DFT results

An N atom (in C6H18HfMgN3O; bonded to 2 C and Hf; one of 2 alike) of the adsorbed product of the step Mg-O-H* + Hf(NMe2)4 → Mg-O-Hf(NMe2)3* + HNMe2 (earlier: MgCp2 binds at O-H and loses Cp as CpH, then H2O replaces the grafted group's Cp with OH, releasing CpH) on α-cristobalite SiO2(101) with 4.9 single silanols per nm² (coverage 0.61 per nm²) was studied in r²SCAN ΔSCF on r²SCAN+rVV10 geometries (remark: not checked against measurements; the product may have lower forms), where its ΔE_B(N 1s) vs. N bonded to 2 C and 1 Hf in Hf(NMe2)4(g) equals 0.55 eV, its initial-state N 1s binding energy shift (vs. N bound to 2 C and Hf in gaseous TDMAH) equals 0.95 eV and its N 1s binding-energy shift due to final-state effects, relative to nitrogen bonded to 2 C and Hf in gaseous tetrakis(dimethylamido)hafnium equals -0.40 eV.